DFT results

According to HSE06, the (001) surface of yttrium copper phosphide YCu4P2 (P42/mnm) (t_film = 3.7 Å) has a density of states within about 0.2 eV of the Fermi level of 0.407 states/eV per atom.
At the r²SCAN level, a (0001) film of Ti3Mo2 (about 9 Å thick ({111} on the underlying cubic axes)) shows a density of states within about 0.2 eV of the Fermi level of 1.281 states/eV per atom.
At the HSE06 level, a (10-11) surface slab of Ta6Al7 intermetallic (around 13 angstroms thick, outermost aluminum swapped out for silicon) shows a density of states within about 0.2 eV of the Fermi level of 0.440 states/eV per atom.
At the LDA level, the (100) surface of CoPtCu intermetallic (I4mm) (t_film = 4.0 Å) shows a density of states within about 0.2 eV of the Fermi level of 1.246 states/eV per atom, a spin polarisation near the Fermi level of -53.10 % and a largest spin moment on one atom of 1.887 μB.
At the TM level, a two-dimensional crystal of zirconium vanadium selenide ZrVSe4 (P2/m) (thickness of 2 layers) shows a density of states within about 0.2 eV of the Fermi level of 0.378 states/eV per atom, a spin polarisation near the Fermi level of 74.08 % and a largest spin moment on one atom of 1.300 μB.
At the r²SCAN level, a (100) film of BaAgSb (about 7 Å thick (on the ordered crystal's own axes), with Au for the outermost Ag) shows a density of states within about 0.2 eV of the Fermi level of 0.520 states/eV per atom.
According to r2SCAN+rVV10, the (010) surface of Y2PdAuAl4 intermetallic (Amm2) (t_film = 10.9 Å) has a density of states within about 0.2 eV of the Fermi level of 0.370 states/eV per atom.
According to MS-B86bl, Ti2NbSn intermetallic (Cmcm) has a density of states within about 0.2 eV of the Fermi level of 0.889 states/eV per atom.
At the r2SCAN+SOC level, the (101) surface of La2Sb (P4/nmm) (12.3 Å film) (remark: doubtful) shows a density of states within about 0.2 eV of the Fermi level of 1.155 states/eV per atom.
According to HSE06, Pt2Pd7 intermetallic (P-31m) has a density of states within about 0.2 eV of the Fermi level of 1.355 states/eV per atom.
According to OFR2, the (010) surface of Rh5Si3 (Pbam) (15.2 Å film) has a density of states within about 0.2 eV of the Fermi level of 0.574 states/eV per atom.
At the HSEsol level, the (110) surface of La4YCu5 intermetallic (P4/mmm) (t_film = 10.0 Å) shows a density of states within about 0.2 eV of the Fermi level of 0.793 states/eV per atom.
At the optB88-vdW level, the (001) surface of WPtAu intermetallic (P4/nmm) (t_film = 12.3 Å) shows a density of states within about 0.2 eV of the Fermi level of 0.355 states/eV per atom.
At the HSE06 level, the barium copper silicide Ba3Cu2Si4 (C2/m) shows a density of states within about 0.2 eV of the Fermi level of 0.478 states/eV per atom.
According to OFR2, the (001) surface of trinickel phosphide (Ni3P) (Cmcm) (t_film = 9.9 Å) has a density of states within about 0.2 eV of the Fermi level of 0.619 states/eV per atom.
According to HISS+SOC, a (110)-oriented ordered W0.5Mo0.5Pt2 surface (P4/mmm) (t_film = 3.9 Å) has a density of states within about 0.2 eV of the Fermi level of 0.682 states/eV per atom.
At the r2SCAN-L level, Ba2PtCuZn6 intermetallic (R-3m) shows a density of states within about 0.2 eV of the Fermi level of 0.533 states/eV per atom.
At the HSE06 level, the (100) surface of BaScSn intermetallic (P4/nmm) (t_film = 9.9 Å) shows a density of states within about 0.2 eV of the Fermi level of 0.889 states/eV per atom.
At the r²SCAN level, a (100) surface slab of YTi2Ir2 intermetallic (slab thickness of about 8 Å, surface indexed in the ordered cell) shows a density of states within about 0.2 eV of the Fermi level of 1.232 states/eV per atom.
According to r²SCAN, LaBi3 (I4/mmm) has a density of states within about 0.2 eV of the Fermi level of 0.679 states/eV per atom and a mean Fermi velocity of 7.098 10⁵ m/s.
According to r²SCAN, TiW4 intermetallic (I4/m) has a density of states within about 0.2 eV of the Fermi level of 0.557 states/eV per atom.
According to vdW-DF3-opt2, the indium gold antimonide InAu2Sb (R-3m) has a density of states within about 0.2 eV of the Fermi level of 0.454 states/eV per atom and a mean Fermi velocity of 10.72 10⁵ m/s.
At the r²SCAN level, Ta4W2Mo3 intermetallic (P-3m1) shows a density of states within about 0.2 eV of the Fermi level of 0.575 states/eV per atom.
According to r2SCAN+rVV10, the (100) surface of MnPt2Cu6 intermetallic (C2/m) (t_film = 10.5 Å) (remark: not the ground state) has a density of states within about 0.2 eV of the Fermi level of 0.386 states/eV per atom, a spin polarisation near the Fermi level of -6.86 % and a largest spin moment on one atom of 3.981 μB.
At the rVV10 level, Lu2PbCl2 (R-3m) shows a density of states within about 0.2 eV of the Fermi level of 0.237 states/eV per atom, a shear modulus (Hill average) of 13.66 GPa, a Young's modulus (Hill average) of 35.14 GPa, an elastic constant C11 of 54.14 GPa, an elastic constant C12 of 20.88 GPa and an elastic constant C13 of 17.45 GPa.
At the HISS level, the (001) surface of strontium aluminum oxide Sr2AlO4 (I4/mmm) (t_film = 12.4 Å) shows a density of states within about 0.2 eV of the Fermi level of 0.731 states/eV per atom.
At the LDA level, a (110) surface slab of Nb4W3Mo4 intermetallic (around 9 Å in thickness, indices relative to the ordered structure's axes, outermost W exchanged for Co) shows a density of states within about 0.2 eV of the Fermi level of 0.965 states/eV per atom, a spin polarisation near the Fermi level of -2.16 % and a largest spin moment on one atom of 0.140 μB.
At the HSE06 level, the (100) surface of lanthanum gold zinc germanide LaAuZn2Ge (I4mm) (t_film = 6.3 Å) shows a density of states within about 0.2 eV of the Fermi level of 0.367 states/eV per atom.
According to HSE06, HfNb2Mo intermetallic (P4/mmm) has a density of states within about 0.2 eV of the Fermi level of 0.955 states/eV per atom and a mean Fermi velocity of 4.972 10⁵ m/s.
At the HSE06 level, the (010) surface of Y2CoSi2 (C2/m) (4.1 Å film) shows a density of states within about 0.2 eV of the Fermi level of 0.389 states/eV per atom, a spin polarisation near the Fermi level of -21.76 % and a largest spin moment on one atom of 1.768 μB.
At the TASK level, the (0001) surface of NbMo6 (R-3m) (6.4 Å film) shows a density of states within about 0.2 eV of the Fermi level of 0.725 states/eV per atom.
According to r²SCAN, the (001) surface of nickel monogermanide (NiGe) (P4/nmm) (t_film = 9.6 Å) (remark: doubtful) has a density of states within about 0.2 eV of the Fermi level of 0.578 states/eV per atom.